Simulation summary

Formula & Symmetry & System & Functional & Remark & Result \\
\hline
zinc-blende gallium arsenide & - & tungsten at the gallium position, charge -1, atom: W with 4 As at 2.42 to 2.43 Å, part of the defect & HSE06 ΔSCF on r2SCAN geometries & such values missed their lab check, which had only other elements; one k-point can split like atoms by about 0.3 eV & W 4f XPS chemical shift vs. interstitial W (q = 0) -0.31 eV \\
bixbyite In2O3 & Ia-3 & C on O's site next to W on In's site, charge +1, on the In site with 6 O at 2.13 to 2.23 Å, atom: W with 1 C at 1.82 Å and 5 O at 1.94 to 2.39 Å, part of the defect & PBEsol ΔSCF on r2SCAN geometries & such values missed their lab check, which had only other elements & W 4f core-level binding energy shift relative to substitutional W on the In site in charge state +3 -2.34 eV \\
2H-tungsten diselenide & - & niobium at the tungsten position next to oxygen at the selenium position, 2H polytype, at the measured lattice, charge -1, atom: W with 1 O at 2.06 Å and 5 Se at 2.52 to 2.54 Å, 2.1 Å from the defect & HSE06 ΔSCF on r2SCAN geometries & such values missed their lab check, which had only other elements & W 4f binding energy shift with respect to the pristine bulk -0.16 eV \\
monoclinic HfO2 & P21/c & interstitial W, charge +4, atom: W with 7 O at 1.96 to 2.30 Å and 1 Hf at 2.51 Å, part of the defect & r2SCAN ΔSCF & such values missed their lab check, which had only other elements; the ground state's spin is unsure & W 4f core-level binding energy shift relative to substitutional W on the Hf site in charge state +2 -1.85 eV; W 4f initial-state CLS vs. W_Hf (q = +2) -1.91 eV; final-state component of the W 4f CLS (vs. W_Hf with q = +2) 0.06 eV \\